DFT results

ordered In0.5Ga0.5P in Pm, neutral gallium vacancy (V(Ga)) (site 3 of 3), 24 atoms per supercell, pure elements as reference
functional: DFT (PBEsol)
remark: doubtful
E_f: 4.0 eV

pyrite-type CuSe2, neutral selenium vacancy (V(Se)), 24-atom host supercell, Se-rich regime
functional: PET-MAD-S 1.6 (machine-learned potential)
E_f: 1.0 eV